First-principles data

Task: estimate the PBEsol result for Ga1 In4 N5 (Imm2, orthorhombic).
Answer: volume 14.6 A^3/atom

Task: estimate the HSE06 result for Nᵢ⁰ in N4 Nb1 Ti1 W2 (Amm2, orthorhombic) (24-atom cell, from the pure elements) (remark: doubtful: it includes the strain energy of another functional's geometry).
Answer: defect formation energy 3.96 eV

Task: estimate the r2SCAN result for the (10-11) surface of Rh2AgSn4 (R-3m) (10.9 Å film).
Answer: work function 4.41 eV

Q: What does r²SCAN+SOC give for V_La⁰ in Ir1 La2 Pt3 Sn4 (C222, orthorhombic) (30-atom cell)?
A: The D(E) averaged from about 0.4 eV below to about 0.4 eV above EF is 0.526 states/eV per atom.

Task: estimate the r²SCAN+rVV10 result for Mo2 Re1 S8 V1 (Cm, monoclinic).
Answer: D(E) averaged from about 0.4 eV below to about 0.4 eV above EF 0.386 states/eV per atom

Task: estimate the r2SCAN result for a neutral Pt vacancy in PtPdTe2Se2 (Pc) (24-atom cell, from the pure elements) (remark: doubtful).
Answer: defect formation energy 0.52 eV

Task: estimate the PBEsol+D3(BJ) result for Cd4 Mg2 S3 Se2 Te1 (Cm, monoclinic).
Answer: computed band gap 0.78 eV

Q: What does r2SCAN give for Hᵢ⁰ in Fe1 Ir7 (Fm3̄m, cubic) (32-atom cell, Ir-rich)?
A: The defect formation energy is 0.87 eV.

Q: What does optPBE-vdW give for LaPdAs (Cmcm)?
A: The volume is 22.9 A^3/atom.

Task: estimate the PBEsol result for V_In⁰ (site 4 of 4) in Al1 Ga2 In4 P7 (R3m, rhombohedral) (42-atom cell).
Answer: computed occupied-unoccupied gap 0.000 eV

Q: What does r²SCAN+D3(BJ) give for a sheet of NiO2 (R-3m) (3 layers)?
A: The energy of cleavage is 0.37 J m⁻².

Task: estimate the PBEsol result for a neutral P vacancy (next to 1 Au, 1 P and 2 Pd) in Pd3AuP8 (R-3) (24-atom cell).
Answer: D(E) averaged from about 0.4 eV below to about 0.4 eV above EF 0.286 states/eV per atom

Q: What does LDA give for Mo_V in Sn2 Ta5 V1 (P4̄m2, tetragonal) (1 in 4) (remark: doubtful: it includes the strain energy of another functional's geometry)?
A: The substitution energy E_sub is -0.27 eV.

Q: What does PBEsol give for Be1 Mg1 Se2 (Cm, monoclinic)?
A: The Debye temperature ΘD from the average sound velocity is 318.0 K.

Q: What does mBEEF give for a neutral Si vacancy (site 4 of 4) in SnSi4 (Imma) (50-atom cell, Si-rich) (remark: doubtful: it includes the strain energy of another functional's geometry)?
A: The defect formation energy is 2.48 eV.

Q: What does GW (G0W0 from r²SCAN) give for a sheet of PbFCl-type PbFI (1 layer)?
A: The computed direct band gap is 4.460 eV.